* two-layer HfNBr: r2SCAN+rVV10 W_sep 0.265 J/m², shear stiffness 10.0 GPa/nm, van der Waals gap (nucleus to nucleus) 3.258 Å
* SrTl(111) [Pm-3m] on YB6(111) [Pm-3m]: r2SCAN+rVV10 ideal work of separation 1.40 J/m², minimum interfacial distance 2.82 Å, ΔΦ (SrTl relative to YB6) -1.69 eV
* VNi2Ga on GaN(0001): DFT-r2SCAN interface energy E_int 1.61 J/m²
* P-4m2 InGaP2(100) [zincblende (110)] on I41/amd TaBO4(100): r2SCAN+rVV10 with HSE06 band edges valence band step from TaBO4 to InGaP2 3.21 eV, conduction band step from TaBO4 to InGaP2 -0.30 eV